DFT results

Task: estimate the DFT-r2SCAN result for Mg2InGa9 [P4/mmm].
Answer: width of hyperbolic range 0.00 eV and mean interband ε2 from 800 to 2500 nm 115

Q: What does DFT-r2SCAN give for Y$_3$ScPd$_2$ [Immm]?
A: The width of hyperbolic range is 0.00 eV and the mean interband ε2 from 800 to 2500 nm is 29.

Q: What does DFT-r2SCAN give for V6Mo5Ge [Immm]?
A: The width of hyperbolic range is 0.00 eV and the mean interband ε2 from 800 to 2500 nm is 66.

Q: What does DFT-r2SCAN give for YAgInSn [Pmmm]?
A: The width of hyperbolic range is 0.00 eV and the mean interband ε2 from 800 to 2500 nm is 31.